DFT results

With rev-vdW-DF2, we obtain for hexagonal lead telluride (space group P6₃/mmc, hexagonal) (+1.2% biaxial strain in the (11-20) plane) a lowest optical phonon frequency at Γ (imaginary shown as negative) of -43.10 cm-1. With PET-OMat-S (machine-learned potential), we obtain for Ca2AuNi2 (space group Immm) an atomic volume of 20 Å^3/atom. Calculations on NiAs-type scandium monotelluride (+1% uniaxial strain along [1-100]) with v2-sregTM yield a density of states N(E) averaged over approximately E_F ± 0.2 eV of 0.828 states/eV per atom. With r2SCAN, we obtain for BaMg3O4 (space group Pm-3m) a calculated bandgap energy of 0.8 eV.